Calculated properties

SiC: 4H-SiC with 3 C added and 1 Si removed, structure 4739ff | PBEsol | energy relative to the starting structure: -2.81 eV
SiO2: α-quartz with 2 C and 1 N added, and 2 O removed, in charge state +1, structure cce59e | PBEsol | energy relative to the starting structure: -6.37 eV
Si: the Si(001) surface with 1 Al, 2 O and 1 H added, structure 7d2d88 | PBEsol | energy relative to the starting structure: -1.19 eV
Al2O3: α-Al2O3 with 1 N added and 3 O removed, in charge state +1, structure 2a9935 | PBEsol | energy relative to the starting structure: 0.14 eV
HfO2: monoclinic HfO2 with 1 Si and 2 H added, and 1 Hf and 1 O removed, in charge state −2, structure add84e | r²SCAN | energy relative to the starting structure: -3.49 eV
ZrO2: monoclinic ZrO2 with 2 N and 3 H added, in charge state +1, structure ce037c | PBEsol | energy relative to the starting structure: -1.53 eV
Cu: the Cu(111) surface with 1 O and 1 Si added, structure 1ed6ea | PBEsol | energy relative to the starting structure: -0.02 eV
InP: the InP(110) surface with 2 O and 2 H added, and 3 In removed, structure f1fc75 | PBEsol | energy relative to the starting structure: -0.10 eV
BN: monolayer hexagonal BN with 1 B, 1 F and 1 O added, and 2 N removed, structure 1ad68a | PBEsol | energy relative to the starting structure: 2.09 eV
AlN: AlN with 1 Ge added, and 1 Al and 2 N removed, in charge state −1, structure 6d68fb | r²SCAN | energy relative to the starting structure: -1.08 eV
defective GaN (Δn_F = +1, Δn_N = +1, Δn_Si = +1, Δn_Ga = −1, config. 702406) | r²SCAN | energy relative to the starting structure: -1.24 eV
Ru: the Ru(0001) surface with 4 N added, structure 81b665 | PBEsol | energy relative to the starting structure: -0.41 eV
TiN: the TiN(001) surface with 1 O and 2 H added, and 1 Ti removed, structure f1c886 | r²SCAN | energy relative to the starting structure: -0.87 eV
Ge: the Ge(001) surface with 3 O and 2 H added, structure c8385b | PBEsol | energy relative to the starting structure: -2.79 eV